Computed values

At the HSE06 level, a Mn-for-Ni substitution in Ti₄NiCu intermetallic (space group P4/mmm) (on 1 of 4 sublattice sites) shows a DOS near EF (about ±0.4 eV) of 0.522 states/eV per atom. According to HSE06, the (110) face of titanium aluminum antimonide Ti₄AlSb (space group C2/m) (thickness t = 3.4 Å) (remark: doubtful: it includes the strain energy of another functional's geometry) has a surface formation energy of 2.02 J/m^2. At the PET-OMAD-S (machine-learned potential) level, a neutral Sc vacancy in Sc2HfIr9 (space group P4/mmm) (24-atom cell, from the pure elements) shows an E_f of 5.11 eV. At the r2SCAN+SOC level, a neutral Sb vacancy (next to 5 Ga and 2 Sb) in InGa₃AsSb₃ (space group Cm) (supercell of 32 atoms) shows a DOS near EF (about ±0.4 eV) of 0.364 states/eV per atom. According to r2SCAN+D3(BJ), a nanosheet of hafnium tantalum titanium selenide HfTa₂TiSe₈ (space group Cm) (1 monolayer) has an average distance from each atom to its closest neighbor of 2.582 Å, a thickness d from the bottommost to the topmost atom of 3.233 Å, a lattice parameter a of 3.566 Å and a unit-cell parameter b of 12.40 Å. According to PBEsol, a Bi-for-Sb substitution (site 1 of 2) in zirconium titanium nickel antimonide Zr₂TiNi₄Sb₄ (space group I4̄2m) (on 1 of 12 sublattice sites) has a substitutional energy of 0.74 eV. According to WC, Sc₃SiC (space group Pm3̄m) has a DOS near EF (about ±0.4 eV) of 0.443 states/eV per atom. At the HSE06 level, neutral antisite Te on the S sublattice (site 1 of 2) in a sheet of In₄S₂Se₃Te (supercell of 20 atoms) (remark: doubtful) shows an EA of 5.19 eV.